DFT results

| crystal | space group | case | theory | remark | result |
|---|---|---|---|---|---|
| wurtzite-structure AlN containing 12.5 at.% gallium and 12.5 at.% gadolinium relative to total cations | - | relaxed lattice parameters and positions (zero stress), one Al36Ga6Gd6N48 SQS, no configurational averaging | HSE06 hybrid DFT | the same calculation in r2SCAN+rVV10 missed its lab check | kt² 7.3 % |
| GaN in the flat-layer P6_3/mmc-type hexagonal structure (planarity imposed), 25% of cation sites occupied by B | - | relaxed lattice parameters and positions (zero stress), one Ga36B12N48 SQS, no configurational averaging | r²SCAN+rVV10 | - | effective CN of Ga 3.3; mean Ga bond length 1.890 Å; effective CN of B 2.9; mean B bond length 1.493 Å; effective CN of N 2.3; mean N bond length 1.668 Å |
| hydrogenated amorphous silicon carbonitride (SiCN:H) with 21% H (modelled as Si46N32C26H28) | - | reaction Si-N + H2O → Si-OH + H-N of one molecule with one Si-N bond, lowest found in a search over such bonds | r²SCAN+rVV10 | barely checked against measurements; the glass is a bond-switching model; this glass's gap and easiest reactions may be those of defects; probably about 0.2 eV too low, to judge by coupled cluster on molecules | ETS (vs. free gas + empty glass) -0.02 eV |
| zinc-blende GeSi | F-43m | Br on Ge's site, ordered model, charge +1 | HSE06 (partly with r²SCAN force constants) + T-matrix | not checked against measurements; rough, as its electronic state depends on the k-points; the real, disordered material conducts heat much less well; rough, as an atom is too loosely held to be harmonic | resonant frequency of phonon–defect scattering 1.7 THz |
| amorphous form of In2O3 | - | In atom (bonded to 5 O at 2.06 to 2.28 Å) (the lower in coupling of 2 such), undefected host, quenched structure no. 4 | r²SCAN with semicore states | such values missed their lab check, which had only other elements; a learned potential made the glass | C_Q (e²qQ/h) of ¹¹⁵In -100 MHz |
| gas-phase reaction Si(iBu)F3 → SiHF3 + Me2C=CH2 | - | - | ωB97M-V//PBE0-D3(BJ) | not checked against measurements | reaction enthalpy at 298 K 125.6 kJ mol⁻¹; free energy change ΔG for the reaction at 298 K, 1 bar 78 kJ mol⁻¹; free energy change ΔG for the reaction at 500 K, 1 bar 45 kJ mol⁻¹; free energy change ΔG for the reaction at 700 K, 1 bar 11 kJ mol⁻¹ |
| amorphous InGaZnO4 of low density (5.53 g/cm³) | - | In atom (bonded to 5 O; 4.00 Å from the defect) at an O vacancy holding one H (charge +1; as H on metal; the missing O was bonded to 1 Ga and 2 Zn; nearest metals Zn at 2.1 Å, Ga at 2.2 Å, Zn at 2.5 Å, Zn at 3.3 Å and Ga at 3.8 Å) | r2SCAN meta-GGA | such values missed their lab check, which had only other elements; a learned potential made the glass; includes a lasting rearrangement of the glass | C_Q (e²qQ/h) of ¹¹⁵In -252 MHz; EFG asymmetry parameter η 0.33 |
| amorphous carbon-doped silicon oxide (SiCOH) with a methyl/Si molar ratio of two thirds (represented by Si27C18O45H54) | - | reaction Si-O + HF → Si-F + H-O of one molecule with one Si-O bond, attack at the Si of one SiO3C1 unit, 1.63 Å bond taken as typical, leaving O shared by 2 Si with a bridging angle of 145° | transition-state theory on r²SCAN+rVV10 | not checked against measurements; the glass is a bond-switching model; no tunnelling or back reaction | log10 of the frequency factor in s⁻¹ at 900 °C, zero-point term included 11.6 |
| aqueous reaction H4F2O3Si3 (SMILES F[Si]1(F)O[SiH2]O[SiH2]O1) + H2O → SiF2(OH)(OSiH2OSiH2OH) | - | 1 M undissociated species in pure water, implicit solvent only | PBE0-D3(BJ)/SMD//B3LYP-D4 | checked against only a few measurements | Gibbs free energy of reaction at 25 °C -0.2 kJ mol⁻¹ |
| the transition state of the gas-phase reaction Zr(N(CH3)2)4 + HOSiH2OSiH2OH → Zr(OSiH2OSiH2OH)(N(CH3)2)3 + HN(CH3)2 | - | singlet path; path: proton relay through the neighboring OH; second reactant: a molecular model of a pair of neighbouring silanols; surface modeled: silica | ωB97X-D3(BJ) | - | magnitude of the imaginary vibrational frequency 240 cm^-1; Hirshfeld partial charge summed over the first reactant's atoms 0.09 e |
| amorphous multicomponent oxide with In, Ga and Zn cations in a mole ratio of 5:1:6 | - | O atom (bonded to 3 In and 1 Zn; to 3 In without the defect; 3.34 Å from the defect) at an O vacancy (charge 0; the missing O was bonded to 4 In; nearest metals In at 1.5 Å, In at 2.1 Å, In at 2.2 Å, In at 2.6 Å and Zn at 3.7 Å) | HSE06 on r²SCAN geometries | such values missed their lab check; a learned potential made the glass; the sign means little, as η is near 1 | C_Q(¹⁷O) 2.89 MHz |
| AlRu | Pm-3m, No. 221 | interstitial C diffusion, rate-limiting transition state for 3D diffusion, C with 2 Ru and 2 Al neighbors | r2SCAN meta-GGA | - | shortest carbon-ruthenium distance 1.82 Å; shortest carbon-aluminum distance 2.04 Å; C offset from the nearest ideal Ru position 1.58 Å; site-to-site distance d for the C jump 1.49 Å |
| gas-phase silylation reaction MoOCl3 + Si2H6 → MoO(SiH3)Cl2 + SiH3Cl | - | - | PW6B95-D3(BJ)//ωB97X-D3(BJ) | not checked against measurements | activation enthalpy at 298 K relative to the separated reactants on the doublet surface 72.1 kJ mol⁻¹ |
| step in which adsorbed CH2C(O)CHC(CH)O and adsorbed O react to give adsorbed CH2C(O)CHC(C)O and adsorbed OH on Ru(10-11) | - | - | RPBE//rev-vdW-DF2 | - | ΔE‡ from the separately adsorbed reactants 1.38 eV |
| gaseous [Zn(OMe)2]2 | - | - | PBE0-D3(BJ) | - | dipole moment 0.08 D; HOMO energy level -7.00 eV; calculated HOMO–LUMO gap 5.94 eV; E_ZPVE 437.7 kJ mol⁻¹; absolute entropy at 298 K (standard state) 576 J/(mol K); harmonic ν̃ of the most intense IR band 1119 cm^-1 |
| beta-Ga2O3 | C2/m | interstitial Ga, charge +2, spin 1/2, about Cs symmetry, nucleus: O with 3 Ga at 1.80 to 1.92 Å, 5.07 Å from the atom with the most spin, mean of 2 alike | PBEsol on HSE06 geometries | this charge is never the stable one | isotropic ¹⁷O HFCC -7.66 MHz; ¹⁷O anisotropic hfi parameter (A∥ − a)/2 -0.46 MHz; ¹⁷O quadrupole coupling constant 6.67 MHz; atomic spin population (Voronoi partitioning) 0.004 electrons |
| amorphous multicomponent oxide with In, Ga and Zn cations in a mole ratio of 3:1:1 | - | O atom (bonded to 2 In and 1 Ga; to 2 In and 2 Ga without the defect; 3.57 Å from the defect) at interstitial H (charge +1; as a hydroxyl; nearest metals In at 2.5 Å, In at 2.8 Å, In at 2.9 Å, In at 3.1 Å and In at 3.1 Å) | LAK on r²SCAN geometries | such values missed their lab check; a learned potential made the glass | C_Q(¹⁷O) 4.33 MHz |
| an O vacancy near the interface of amorphous Al2O3 on amorphous InGaZn4O7 | - | 1.4 Å into the amorphous InGaZn4O7 from interface 2, total charge +1, reaction: H in the O vacancy → the vacancy + H on a nearby anion | HISS | one path at one site in one model; not checked against measurements | forward reaction barrier 2.01 eV |
| monoclinic HfO2 | - | Zr substitutional on Hf, 1 × 10²⁰ neutral defects per cubic centimeter | HSE06 (partly with r²SCAN force constants) + T-matrix and Boltzmann transport | the same calculation in r2SCAN missed its lab check; the host's anharmonic force constants fit less well than usual | mean phonon scattering rate at 1.5 THz due solely to defect-induced IFC changes 0.012 ns⁻¹; mean phonon scattering rate at 2 THz due solely to defect-induced IFC changes 0.036 ns⁻¹; mean phonon scattering rate at 3 THz due solely to defect-induced IFC changes 0.25 ns⁻¹; mean phonon scattering rate at 4 THz due solely to defect-induced IFC changes 0.66 ns⁻¹; mean phonon scattering rate at 6 THz due solely to defect-induced IFC changes 0.57 ns⁻¹; mean phonon scattering rate at 8 THz due solely to defect-induced IFC changes 3.6 ns⁻¹ |
| Ga dangling bond with two As and one O back-bond near the Al2O3/Ga-terminated GaAs(001) interface | - | 0.8 Å into the GaAs from interface 1, the upper cation-terminated (001) face of GaAs against Al2O3, total charge 0, reaction: Ga-H + HF → Ga-F + H2 | HISS | one path at one site in one model; a doubtful saddle; no saddle lies above both ends; not checked against measurements | transition-state energy ETS referenced to the isolated neutral passivated dangling bond and HF(g) 0.79 eV |
| CH2NH2* dissociation to CH2NH* and H* on C54-phase TiSi2(131) with mixed Si/Ti termination (indexed with a < b < c) | - | - | harmonic transition-state theory on optB88-vdW//rev-vdW-DF2 | the same calculation in rev-vdW-DF2 missed its lab check on barriers | log10 kf(200 °C) in s⁻¹ 4.5; log10 kf(300 °C) in s⁻¹ 6.0; log10 kf(400 °C) in s⁻¹ 7.0; base-10 logarithm of the per-site reverse rate constant in s⁻¹ at 300 °C and unit coverages 4.4 |
| SiO2 on (001) silicon (model 2) | - | O atom (bonded to 2 Si at 1.57 to 1.81 Å with an angle of 158°; 2.2 Å from the defect's centre; 2.1 Å into the amorphous SiO2 from the interface) at interstitial H (charge -1; 3.8 Å into the amorphous SiO2 from the interface) in a stack | PBEsol ΔSCF on HSE06 geometries | atoms' shifts narrowly missed their lab check; one small model of the interface | ΔEB(O 1s) referenced to the average line position inside the a-SiO2 layer without the defect -2.43 eV; O 1s binding energy shift due to initial-state effects, relative to the line averaged over the interior of the amorphous SiO2 before the defect is introduced -1.81 eV; total minus initial-state O 1s BE shift, both measured from the mean line inside the amorphous SiO2 with the defect absent -0.62 eV |
| H loss from cyclo[CCCH2CH2CCHCH2CH2]* to the surface, giving cyclo[CCCH2CH2CCCH2CH2]* + H*, on Ir(211) | - | - | rev-vdW-DF2 | this method missed its lab check; a much lower path may exist | energy barrier for the surface reaction from the adsorbed initial state 1.40 eV |
| Si DB backed by three O atoms near the Si0.75Ge0.25(001)/SiO2 interface, Si0.75Ge0.25 strained to Si | - | 3.6 Å into the amorphous SiO2 from interface 2, total charge 0, reaction: Si-Cl + H2O → Si-OH + HCl | RPBE | one path at one site in one model; the reactants have a lower arrangement; not checked against measurements | forward reaction barrier 1.00 eV; reaction energy -0.25 eV |